{"formula": "Sr13LuCu27PdO28", "sg": "P1", "xc": "B3LYP", "density [g/cm³]": 5.43, "energy above competing phases [meV/atom]": 28}
{"formula": "NbGaGe", "sg": "Fdd2", "case": "(110) surface, slab: large", "xc": "the study of adsorption in BEEF-vdW (on RPBE's structures)", "spread of the adsorption energy of H over BEEF-vdW's ensemble [eV]": 0.07, "spread of the adsorption energy of N over BEEF-vdW's ensemble [eV]": 0.26, "spread of the adsorption energy of H less that of N over BEEF-vdW's ensemble [eV]": 0.25}
{"formula": "ZnNi4O5", "sg": "C2/m", "xc": "r2SCAN+U", "shear modulus [GPa]": 100, "Young's modulus [GPa]": 258}
{"formula": "BaSr8CaSi4Se8", "sg": "P2_1/m", "case": "neutral Se vacancy", "xc": "DFT-r2SCAN", "change of the net moment by a vacancy [μB]": 0.00}
{"formula": "Mg2GeO4", "sg": "Pnma", "xc": "DFT-HSE06", "theoretical band gap [eV]": 5.48, "expt.": "Mg2GeO4 (spinel, Fd-3m): optical gap = 5.1 eV (film, spectroscopic ellipsometry)"}
{"formula": "Pt4Si7", "sg": "Pnma", "xc": "DFT-r2SCAN", "elongation of the equilibrium shape": 1.11, "flatness of the equilibrium shape": 1.16, "share of the equilibrium shape on its main form of face [%]": 25, "mean surface energy of the equilibrium shape [J/m²]": 1.16, "formation energy of a 5 nm particle [eV per atom]": -0.286, "sphericity of the equilibrium shape": 0.91}
{"formula": "Ag2HgSnSe3S (110)", "sg": "Cm", "xc": "HSE06, as a correction to r2SCAN+rVV10", "ionisation energy by HSE06 at the most stable face [eV]": 5.79, "electron affinity by HSE06 [eV]": 5.19}
{"formula": "Na2Y2Hg3", "sg": "I4/mmm", "xc": "r2SCAN+rVV10", "volume [Å³ per atom]": 26.1}